Computed values

According to DFT (r2SCAN), the (10-12) facet of V2CAs (P63/mmc, no. 194) has a specific surface energy of 1.8 J/m².
At the DFT (r2SCAN) level, PrAg2Al3 (P6/mmm, no. 191) shows a bulk modulus K of 94 GPa.
At the the study of doping limits (r²SCAN, against HSE06's band edges) level, InGaSe3 (P61) shows an n-type Fermi-level limit below EC of -0.09 eV, a Fermi-level limit for hole doping, measured upward from the top of the valence band of 0.51 eV and a doping limit (lesser of n-type and p-type) of -0.09 eV.
According to DFT (r2SCAN), Bi6NpO12 (R-3, no. 148) has an elongation of the equilibrium crystal shape of 2.25, a flatness of the Wulff polyhedron of 1, a fraction of the Wulff shape covered by the predominant {hkl} family of 76 %, an average surface energy γ_avg of the Wulff particle of 0.34 J/m², a formation energy at a particle size of 5 nm of -1.643 eV per atom and a particle sphericity from the Wulff construction of 0.836.
At the DFT (r2SCAN) level, the (116) surface of HfCo2Al5 (I4/mmm) shows an electron work function of 4.3 eV.
According to DFT (r2SCAN), tetragonal LaSeF has a ΔHf of -3.3 eV per atom.
According to r²SCAN+rVV10, the (010) facet of NaGdBr4 (P2/c, no. 13) has a CO adsorption energy with the functional used in this calculation of -0.322 eV and a bond length of adsorbed CO of 1.123 Å.
According to DFT (r2SCAN), Y2ZrO5 (Pnma, no. 62) has a static k value of 20.
At the DFT (r2SCAN) level, HfSb2 (C2/m, no. 12) shows a magnetic moment per atom of 0.0 Bohr magnetons per atom.
According to DFT (r2SCAN), the (131) facet of C54 TiGe2 (Fddd, no. 70) (remark: on (131), O next to Ti, H to Ge) has a r2SCAN final-state (FS) energy of H2O split into neighbouring adsorbates of -1.29 eV.
According to r²SCANh, LaSc15Mo8O48 (Fmm2, no. 42) has a calculated band gap with SOC of 2.90 eV, a calculated density of 4.59 g/cm³ and an energy relative to competing phases of 82 meV atom⁻¹.
At the DFT (r2SCAN) level, the (110) surface of Na2Nd2PtO6 (C2) (remark: may be polar) shows a specific surface energy of 1.4 J/m².
According to DFT (r2SCAN), SmAuPb (P63/mmc, no. 194) (remark: 4f moments left out) has a magnetic moment per atom of 0.0 Bohr magnetons per atom.
At the r²SCAN+rVV10 level, the (010) surface of HgAu2SnSe3S (Cm) shows a VBM depth below vacuum of 6.0 eV.
According to the study of a defect in HSE06 (with r²SCAN+rVV10's lattice and size correction), a Fe interstitial (Fe(i)) in Pb2Ti3O8 (C2/m, no. 12) has a deepest defect energy level above the VBM or below the CBM, whichever is closer (DFT-HSE06) of 1.38 eV.
At the DFT (r2SCAN) level, Ti4In2C (Pnnm) shows an atomic volume of 17 A^3/atom.
According to DFT (r2SCAN), CaAuSb (F-43m, no. 216) has a calculated density of 7.69 g/cm³, an energy relative to competing phases of 6 meV atom⁻¹, an atomisation energy per atom of 3.60 eV per atom and a density of states at the Fermi level of 0.01 per eV per atom.
At the DFT (r2SCAN) level, NdCd (Pm-3m) (remark: 4f moments left out) shows a maximum magnetic moment on an individual atom of 0.23 μ_B, a saturation magnetization of 0.10 T, an abs(P(EF)) of 35 % and an energy advantage of parallel spin alignment over the best alternative arrangement of 19 meV per magnetic atom.
At the DFT (r2SCAN) level, TaRhGa (P-62m, no. 189) shows a magnetic moment per atom of 0.0 Bohr magnetons per atom.
At the a hydrogen-like model (on r²SCAN+rVV10's band mass) level, interstitial H in Hg4BeSe5 (I-4) (remark: a hydrogen-like estimate) shows a depth of the defect donor level from the conduction band edge (HSE06 hybrid functional) of 0.00 eV and a deepest defect energy level above the VBM or below the CBM, whichever is closer (DFT-HSE06) of 0.00 eV.
According to DFT (r2SCAN), the (10-10) surface of Cu2Cd Laves phase (P63/mmc) has a H2O adsorption energy (r2SCAN) of -0.47 eV, a NH3 adsorption energy (r2SCAN) of -0.84 eV and an adsorption energy of H2O relative to that of NH3 at the r²SCAN level of 0.373 eV.
At the a hydrogen-like model (on r²SCAN's band mass) level, Ba incorporated on the Sc sublattice (Ba(Sc)) in Sc2Se3 (Fddd, no. 70) (remark: a hydrogen-like estimate) shows a defect acceptor level above the valence band edge of 0.01 eV and a deepest defect energy level (above the VBM or below the CBM, whichever is closer) of 0.01 eV.
According to DFT (r2SCAN), Sc5Pd4Si6 (Immm, no. 71) has a calculated density of 5.46 g/cm³, an energy relative to competing phases of -55 meV atom⁻¹, an atomisation energy per atom of 5.30 eV per atom and a density of states at the Fermi level of 0.30 per eV per atom.
At the r²SCAN+rVV10 level, the (111) facet of LiMgPdGa (F-43m, no. 216) (remark: perhaps lowered by a distortion) shows a specific surface energy of 0.9 J/m².